[HSE03] AlIn2Ga3As6 (space group Cm, monoclinic) (remark: doubtful: it includes the strain energy of another functional's geometry): mixing enthalpy with respect to R3m InGaAs2 and R3m AlGaAs2 = -2.126 meV atom⁻¹
[DFT (LDA)] In2Ga2P3Bi (space group Cm, monoclinic) (remark: doubtful: it includes the strain energy of another functional's geometry): formation energy per atom = -0.15 eV atom⁻¹
[MACE-MPA-0 (machine-learned potential)] Zr2NbN3 (space group P-3m1), C substituting for N (next to 6 Zr), 1 in 12: substitution energy = 1.28 eV
[TPSS] PbZnO2 (space group P4/nmm, tetragonal), neutral O monovacancy (next to 4 Pb), 32-atom cell, from the pure elements (remark: doubtful: it includes the strain energy of another functional's geometry): E_form = 3.50 eV
[DFT-PBE] FeCoB2(100) (space group Pmn21, orthorhombic), 9.0 Å film: magnetic moment per atom = 0.28 μB per atom
[HSE06@PBE] BeZnO2(110) (space group I-42d, tetragonal), 6.0 Å film: VBM depth below vacuum = 7.73 eV
[DFT-r2SCAN] platinum diarsenide (space group P-3m1, trigonal): theoretical band gap = 0.00 eV; vs lab value: PtAs2 (Pa-3): band gap = 0.5 eV (polycrystal, thermal gap, approximate, sintered sample, resistivity vs temperature)
[DFT-PBEsol] hafnium titanate(010) (space group P21/m, monoclinic), 7.7 Å film: specific surface energy = 0.55 J/m²
[DFT-r2SCAN] double perovskite barium yttrium niobate(110), 6.0 Å film: average nearest-neighbor distance ⟨d_NN⟩ = 2.111 Å, film thickness t from the outermost nuclear positions = 5.133 Å, shortest interatomic contact = 1.826 Å
[PW91] rutile tungsten(IV) oxide: density of electronic states g(E) within roughly 0.2 eV on either side of the Fermi level = 0.262 states/eV per atom
[DFT (LDA)] diplatinum silicide(101) (space group I4/mmm, tetragonal), 9.9 Å film (remark: doubtful: it includes the strain energy of another functional's geometry): specific surface energy = 1.58 J/m²
[DFT-PBEsol] Cd5HgSe3Te3(010) (space group Cm, monoclinic), 20.0 Å film: VBM depth below vacuum = 5.25 eV